Ta7W (Pm-3) / revTPSS / net moment 0.00 μB/atom